| Formula | Case | Functional | Remark | Quadrupole interaction constant C_Q of the ⁷¹Ga nucleus [MHz] | Quadrupolar asymmetry parameter ηQ |
|---|---|---|---|---|---|
| a-InGaZnO₄ cooled at a rate of 3 × 10¹² K/s | Ga atom (bonded to 4 O; 2.85 Å from the defect) at an O vacancy holding two H (charge 0; as two H on metals; the missing O was bonded to 2 In and 1 Zn; nearest metals In at 2.0 Å, In at 2.1 Å, Zn at 2.2 Å, Ga at 2.9 Å and Zn at 3.3 Å) | r²SCAN | such values missed their lab check; a learned potential made the glass | 23.2 | 0.42 |